Simulation summary

Hg2MgZn3S6 in Cm, +4.5% shear strain between [001] and [010] / N12 / calculated band gap: 1.05 eV
boron tribromide (BBr$_3$) in P6$_3$/m, no. 176, at p = 2 GPa / TASK / calculated band gap: 4.74 eV
Mg$_3$Zn$_3$Se$_5$Te in P3m1, no. 156 / DFT (LDA) / calculated band gap: 0.64 eV
CsAuCdSe2 in Cmme, +1.5% biaxial strain in the (001) plane, other dimensions held / DFT (r2SCAN) / calculated band gap: 2.20 eV